Simulation summary

compound; case; method; remark; electric quadrupole interaction constant C_Q(⁶⁷Zn) [MHz]
amorphous Ga-Zn oxide (Ga:Zn = 1:5); "Zn atom (bonded to 3 O; to 4 O without the defect; 2.74 Å from the defect) at an O vacancy holding one H (charge +1; as H on metal; the missing O was bonded to 1 Ga and 3 Zn; nearest metals Ga at 1.8 Å, Zn at 2.0 Å, Zn at 2.5 Å, Zn at 2.7 Å and Ga at 3.2 Å)"; HSE06 on r2SCAN geometries; "such values missed their lab check; a learned potential made the glass"; 44.6
a-InZnO (In:Zn = 1:5); "Zn atom (bonded to 4 O; 3.50 Å from the defect) at an O vacancy (charge +2; the missing O was bonded to 2 In and 2 Zn; nearest metals In at 2.2 Å, Zn at 2.2 Å, In at 2.4 Å, Zn at 2.5 Å and Zn at 3.2 Å)"; LAK on r2SCAN geometries; "such values missed their lab check; a learned potential made the glass; the structure isn't a minimum in HSE06"; 33.9
a-GaZnO (Ga:Zn = 1:2); "Zn atom (bonded to 4 O; 1.77 Å from the defect) at an O vacancy (charge +2; the missing O was bonded to 3 Zn; nearest metals Zn at 1.8 Å, Zn at 1.9 Å, Ga at 3.0 Å, Ga at 3.1 Å and Ga at 3.2 Å)"; HSE06 on r2SCAN geometries; "such values missed their lab check; a learned potential made the glass; includes a lasting rearrangement of the glass"; 27.6
amorphous In-Zn oxide (In:Zn = 1:2); "Zn atom (bonded to 3 O; to 4 O without the defect; 2.09 Å from the defect) at an O vacancy (charge +2; the missing O was bonded to 4 Zn; nearest metals Zn at 2.0 Å, Zn at 2.1 Å, Zn at 2.3 Å, Zn at 2.5 Å and Zn at 3.5 Å)"; LAK on r2SCAN geometries; "such values missed their lab check; a learned potential made the glass; includes a lasting rearrangement of the glass"; 53.4